First-principles data

## ScLaBa3S6 [R-3c]
r2SCAN+rVV10 results
average volume per atom: 27 Å³/atom

## RbCs2As [P6_3/mmc]
r2SCAN+rVV10 results
one-dimensional r.m.s. amplitude of vibration of cesium atoms at 0 K: 0.057 Å
one-dimensional r.m.s. amplitude of vibration of rubidium atoms at 0 K: 0.066 Å
one-dimensional r.m.s. amplitude of vibration of arsenic atoms at 0 K: 0.057 Å

## Zn2Ge3O8 [P4_332], 300 K
r2SCAN meta-GGA results
cubic-to-harmonic force ratio in percent at classical thermal displacements: 13
percentage contribution of four-phonon processes to the scattering of heat-carrying phonons: 4
off-diagonal contribution to lattice thermal conductivity in percent: 5

## ordered Cd0.25Zn0.75Te [P-43m]
r2SCAN+rVV10 results
vibrational Helmholtz free energy at 50 K: 21 meV atom⁻¹
vibrational Helmholtz free energy at 100 K: 14 meV atom⁻¹
vibrational Helmholtz free energy at 200 K: -13 meV atom⁻¹
vibrational Helmholtz free energy at 298 K: -52 meV atom⁻¹
vibrational Helmholtz free energy at 600 K: -214 meV atom⁻¹
vibrational Helmholtz free energy at 1000 K: -490 meV atom⁻¹